Formula; Symmetry; Case; Functional; Remark; Result
reaction NiCl2 + HN(CH3)2 → Ni(N(CH3)2)Cl + HCl in the gas phase; -; -; ωB97X-D3(BJ); -; "new Ni–N bond length in the first product 1.77 angstrom; Mayer bond order (MBO) of the newly formed Ni–N bond in the first product 1.07; Hirshfeld stockholder charge on the first product's nickel atom 0.34 e; length of the newly formed H–Cl bond in the second product 1.28 angstrom; Mayer bond order of the new H-Cl bond in the second product 0.99"
aluminum nitride; -; Mg_Al-Si_Al pair, charge +1, C1 symmetry, atom: the defect's Si, with 4 N as neighbours; r²SCAN; -; "Einstein wavenumber ν̃_E in the stiffest direction with the remaining atoms held fixed 583 cm-1; single-atom vibrational frequency along the axis of intermediate stiffness with all other atoms frozen 548 cm-1; lowest vibrational wavenumber from the single-atom partial Hessian (all other atoms frozen) 531 cm-1"
H2O* → OH* + H* on Rh(211) already carrying 7.5 × 10¹⁴ O adatoms/cm²; -; 1.07 nm² cell; harmonic transition-state theory on optB88-vdW//rev-vdW-DF2; the same calculation in rev-vdW-DF2 missed its lab check on clean surfaces' barriers; "log10(kf/s⁻¹) at 200 °C 1.8; log10(kf/s⁻¹) at 300 °C 3.6; log10(kf/s⁻¹) at 400 °C 4.9; log10 of the reverse rate constant in s⁻¹ at 300 °C, per site at unit coverages 5.5; base-10 logarithm of the reaction probability per incident gas molecule at 300 °C, if not blocked by the layer -7.4"
α-cristobalite SiO2(101) with 4.9 single silanols per nm²; -; "C atom (in a molecule with no bond to the surface; bonded to 3 H and C) of intact adsorbed RuCpEt(CO)2, coverage 0.61 per nm²"; r²SCAN on r²SCAN+rVV10 geometries; -; "Bader atomic charge q(C) in the electronic ground state -0.03 e; QTAIM charge of C in the presence of the core hole, including the hole's charge -1.12 e; increase in the adsorbate's Bader electron population with the core hole (an overestimate of the charge transfer) 0.04"
amorphous gallium-zinc oxide (1:1 Ga:Zn); -; "O atom (bonded to 2 Ga and 1 Zn; 2.61 Å from the defect) at an O vacancy (charge 0; the missing O was bonded to 2 Ga and 1 Zn; nearest metals Ga at 1.2 Å, Ga at 1.7 Å, Zn at 2.7 Å, Ga at 3.1 Å and Zn at 3.3 Å)"; r²SCAN; "not checked against measurements; a learned potential made the glass; with the core hole its sign may differ"; "initial-state O 1s binding energy relative to the average for oxygen in the defect-free film 0.06 eV; defect-induced initial-state shift in the O 1s binding energy of the same atom 0.29 eV"
monoclinic hafnia; P21/c; Ca_Hf-Vac_O pair, charge -1, spin 1/2, on the O site with 3 Hf at a mean 2.08 Å, about C1 symmetry, nucleus: Hf with 7 O at 2.04 to 2.25 Å, 3.38 Å from the atom with the most spin; HSE06; "hardly checked against measurements for such a metal; the orbital term is left out, and may be large; the isotropic part lacks core polarization"; "Hf-177 isotropic HFCC 17.9 MHz; axial part (A∥ − A_iso)/2 of the ¹⁷⁷Hf hyperfine tensor 0.47 MHz"
SiH2I2* dissociation into SiHI2* and H* on Si-terminated Mo3Si(110) with 7.4 preadsorbed Br atoms per nm²; -; 1.35 nm² cell; harmonic transition-state theory on r²SCAN+rVV10//rev-vdW-DF2; "the same calculation in rev-vdW-DF2 missed its lab check on clean surfaces' barriers; the layer rearranges into a higher form than its reference, and a lower one may exist; an adsorbed state may be short-lived; only an estimate, as no saddle converged"; log10 of the reverse rate constant in s⁻¹ at 300 °C, per site at unit coverages 11.4
the reaction SiCl2F* → SiClF* + Cl* on Si-terminated HfSi(210) (axes b < c < a); -; -; harmonic transition-state theory on r²SCAN+rVV10//rev-vdW-DF2; the same calculation in rev-vdW-DF2 missed its lab check on barriers; "log10(kf/s⁻¹) at 200 °C 11.5; log10(kf/s⁻¹) at 300 °C 11.7; log10(kf/s⁻¹) at 400 °C 11.9; log10 of the reverse rate constant in s⁻¹ at 300 °C, per site at unit coverages 10.3"
V_O near the SiO2/4H-SiC interface, polar (0001) and (000-1) faces; -; 1.7 Å into the amorphous SiO2 from interface 2, the C face, (000-1), of 4H-SiC against SiO2, at a site bonded to 2 Si; TASK; "one site in one model; involves a charge that breaks a bond of the interface's own; the same calculation in HSE06 missed its lab check"; "U_eff = E(q+1) + E(q−1) − 2E(q) at q = 0 1.54 eV; U_eff = E(q+1) + E(q−1) − 2E(q) at q = -1 1.59 eV"
initially bare tetragonal SrTiO3(001), TiO2-ended, after replacing 0.8 O per nm² by 2 Cl each; -; 1.21 nm² cell; HSE06//r²SCAN+rVV10; -; shift of the vacuum level from the unmodified surface, relative to the potential deep in the slab 0.84 eV
decomposition of RuH2(PF3)4* to RuH2(PF3)3* + PF3* on Al-terminated RuAl(100) with an overlayer of 14.9 Al atoms nm⁻²; -; 1.61 nm² cell; rev-vdW-DF2; the layer is metastable; "Ru-P separation at the saddle point for the dissociating bond 2.71 angstrom; modulus of the imaginary harmonic frequency of the transition structure on a rigid slab 130 cm-1; q_Bader(ads) at the TS -0.89 e; ΔZPE‡ (forward) -0.09 eV"
interstitial O in amorphous In-Ga-Zn oxide (In:Ga:Zn = 2:1:2); -; at a site where it rests at charge 0 as a peroxide ion, with O bonded to Ga at 1.88 Å, In at 2.24 Å, and O bonded to In at 2.19 Å, In at 2.24 Å; r²SCAN; "a learned potential made the glass; not checked against measurements, and a related check on crystals missed; one site in one model; includes a lasting rearrangement of the glass"; (2−/0) transition level above the valence band 0.45 eV
orthorhombic MgZnO2 (Pmc2₁) doped with Ga at 3.12% of the Zn sites, i.e. 6.6×10²⁰ Ga per cm³; -; ordered alloy, periodic array of neutral dopants, at the undoped r2SCAN lattice, no spin-orbit coupling; LAK on r²SCAN geometries; not checked against measurements; free-electron density normalized to the dopant density (n/N_dop) 1
rutile SnO2; P42/mnm; Y on Sn's site, charge 0, spin 1/2, about Cs symmetry, nucleus: Sn with 6 O at 1.99 to 2.14 Å, 2.14 Å from the atom with the most spin; HSE06; -; "site spin magnetisation (Voronoi-cell integration) -0.006 electrons; integrated s spin density inside the atomic PAW sphere -0.003 electrons; site-projected net spin of p character (PAW sphere) -0.007 electrons; d-orbital spin population in the atom's PAW sphere -0.003 electrons; f-orbital spin population in the atom's PAW sphere 0.001 electrons"
anatase (titania); -; Bi_Ti, charge -1, atom: Bi with 6 O at 2.17 to 2.30 Å, part of the defect; r²SCAN; -; ground-state q_Bader(Bi) 2.10 e
O dangling bond (backed by three Hf) with added H near the interface of amorphous HfO2 on monolayer WS2; -; 1.5 Å into the amorphous HfO2 from interface 2; r²SCAN+rVV10; "one site in one model; this method missed its lab check"; "O-H bond length, charge state 0 0.962 angstrom; ωe of the O-H stretch, charge state 0 3777 cm-1; anharmonic O-H stretch wavenumber, charge state 0 3589 cm-1; harmonic O–²H stretching frequency, charge state 0 2750 cm-1; ν_anh(O-D), charge 0 2649 cm-1"
shorted capacitor of monoclinic (P21/c) Hf0.5Zr0.5O2 (001) between O-ended RuO2(100) electrodes; -; 8 cation planes thick, ordered alloy, clamped to the polar phase's lattice, twofold axis a along the polar phase's long axis, rutile RuO2 strained to fit the film, abrupt single-domain model, at the wider of its two interfaces; r²SCAN+rVV10; "not checked against measurements; the film reconstructed here"; "areal density of Zr(film)–Ru(electrode) contacts 6.3 per nm²; minimum distance between Zr in the film and Ru in the electrode 2.97 angstrom; average length of interfacial contacts between Zr atoms of the film and Ru atoms of the electrode 3.34 angstrom"
orthorhombic Hf0.5Zr0.5O2(100) slab supported on non-crystalline SiO2; -; "Hf atom (bonded to 6 O at 1.93 to 2.52 Å; 2.4 Å from the defect's centre; 1.4 Å into the orthorhombic Hf0.5Zr0.5O2 from the interface) at an O vacancy (charge +2; 0.4 Å into the orthorhombic Hf0.5Zr0.5O2 from the interface) in a stack"; PBEsol ΔSCF on HSE06 geometries; "atoms' shifts narrowly missed their lab check; one small model of the interface; the alloy is an ordered stand-in; the frozen core made Hf's shifts 21% too large in test molecules; not converged with the cell's size"; "Hf 4f core-level binding-energy shift relative to the mean line inside the defect-free orthorhombic Hf0.5Zr0.5O2 0.17 eV; initial-state term of the Hf 4f binding-energy shift relative to the average line in the orthorhombic Hf0.5Zr0.5O2 without the defect 0.02 eV"
Si dangling bond with mixed back-bonding (two O, one Si) near SiO2-covered Si(001), model 2; -; 0.9 Å into the amorphous SiO2 from interface 1, total charge 0, reaction: Si-F + H2O → Si-OH + HF; r²SCAN+rVV10; "one path at one site in one model; the products have a lower arrangement; not checked against measurements"; "backward barrier 0.86 eV; ΔE_rxn 0.43 eV"
C-on-O substitutional defect near the amorphous HfO2/amorphous InGaZnO4 heterointerface; -; 0.9 Å into the amorphous InGaZnO4 from interface 1; r²SCAN; "one site in one model; the glass itself may hold the carrier; includes a wider rearrangement of the stack; its depth differs with its charge; the same calculation in HSE06 missed its lab check"; (+6/+4) charge transition level above the a-InGaZnO4 VBM 0.85 eV
gas-phase dissociative electron attachment e⁻ + Mg(NH2)(NEt2) → Mg(NH2) + NEt2⁻; -; -; CCSD(T)//ωB97X-D3(BJ); not checked against measurements; thermochemical reaction threshold ΔE(0 K) 2.41 eV
theta-aluminum oxide; -; Mg_Al-Si_Al pair, charge +1, spin 1/2, on the Al site with 4 O at a mean 1.77 Å and the Al site with 6 O at a mean 1.93 Å, about C1 symmetry, nucleus: O with 2 Al at 1.83 to 1.96 Å and 1 Mg at 2.12 Å, with the most spin; r²SCAN on HSE06 geometries; "HSE06, which gave the structure, may spread the hole too far; in a test radical the isotropic part was over 25% off the all-electron value"; "isotropic hyperfine interaction with the oxygen-17 nucleus -71.0 MHz; anisotropic ¹⁷O hyperfine coupling constant b (A∥ = a + 2b) -89.3 MHz"
vapor-phase ligand metathesis of InF3 with GeH4 giving InHF2 and GeH3F; -; -; r²SCAN-D4//ωB97X-D3(BJ); not checked against measurements; ΔH_rxn at 298 K -36.5 kJ/mol
amorphous In-Ga-Zn oxide (In:Ga:Zn = 3:2:1); -; O atom (bonded to 2 In, 1 Ga and 1 Zn at 1.98 to 2.16 Å), defect-free, quenched sample 6; r²SCAN with semicore states; "such values missed their lab check; a learned potential made the glass; the sign means little, as η is near 1"; oxygen-17 quadrupolar coupling C_Q 1.72 MHz
bare amorphous InGaZnO4 plus 3.4 HCl/nm²; -; recoil ejection of Cl from the surface, kick along the outward normal to the Cl atom, which has 1 Cl-In bond to the surface and lies 0.01 Å below the highest atom, 1.16 nm² cell at 0 K; HSE06 on r²SCAN geometries; "not checked against measurements; a learned potential made the glass"; energy to remove a neutral Cl atom to infinity without relaxation 4.06 eV
Ga2O3 in the amorphous state; -; Ga atom (bonded to 5 O at 1.87 to 2.05 Å) (the lower in coupling of 2 such), defect-free, quenched sample 8; r²SCAN with semicore states; "such values missed their lab check; a learned potential made the glass"; ⁷¹Ga quadrupole coupling C_Q (eQV_zz/h) 10.0 MHz
gaseous Mo((CH3)3CNH)I3; -; -; ωB97X-D3(BJ); -; net dipole moment 5.16 D
monoclinic zirconium dioxide; -; Se_O, charge +1, spin 1/2, on the O site with 3 Zr at a mean 2.09 Å, about C1 symmetry, nucleus: Zr with 6 O at 2.05 to 2.28 Å and 1 Se at 2.54 Å, 2.54 Å from the atom with the most spin; DD-PBE0 on HSE06 geometries; "this charge is never the stable one; the isotropic part is numerically unsure by about 3 MHz; the isotropic part lacks core polarization"; ⁹¹Zr isotropic hyperfine coupling constant -14.8 MHz
polar orthorhombic (Pca21) Hf0.5Zr0.5O2 with Sc on 9.38% of the cation sites and V on 9.38% of the cation sites; -; stress-free, one quasi-random Hf13Zr13Sc3V3O64 cell; r²SCAN; not checked against measurements; "unit-cell parameter a 5.299 angstrom; b lattice parameter 5.017 angstrom; c-axis length 5.066 angstrom"
W(110) with 5.3×10¹⁴ Cl/cm² on its terrace; -; etch step *WOCl2 + *Cl → WOCl3(g) (the W is an adatom, and takes Cl from the terrace), 1.13 nm² cell; RPBE//r²SCAN+rVV10; "not checked against measurements; a higher saddle may lie on the way; the open-shell product is less sure; the saddle may be that of another motion"; max_(i<j) (Ej − Ei) along the reaction path, including desorption 2.59 eV
polar Pca2_1 Hf0.5Zr0.5O2(001) slab between two RuAl(110) electrodes held at the same potential; -; 8 cation planes thick, ordered alloy, CsCl-type RuAl strained to fit the film, abrupt single-domain model, polarization counted from cubic fluorite, with 1/2 O removed and 1/2 N added for each outermost cation at its top interface, polarized away from the top interface; RPBE on r²SCAN+rVV10 geometries; the same calculation in HSE06 missed its lab check; "electron Schottky barrier height with polarization pointing away from the interface 1.45 eV; EC − EF at the interface that the polarisation points towards 1.48 eV; depth of the valence-band maximum below the electrode Fermi level (P away from the interface) 2.70 eV; hole injection barrier at the electrode to which the polarization points 2.67 eV"
H abstraction from adsorbed AlH2Cp, giving adsorbed AlHCp and adsorbed H, on Al/Co-terminated CoAl(110); -; -; harmonic transition-state theory on optB88-vdW//rev-vdW-DF2; "the same calculation in rev-vdW-DF2 missed its lab check on barriers; an adsorbate's ring lies on the surface, and has nearly left its metal"; "log10(kf/s⁻¹) at 200 °C 12.8; log10(kf/s⁻¹) at 300 °C 12.8; log10(kf/s⁻¹) at 400 °C 12.9; log10 of the reverse rate constant in s⁻¹ at 300 °C, per site at unit coverages 12.6"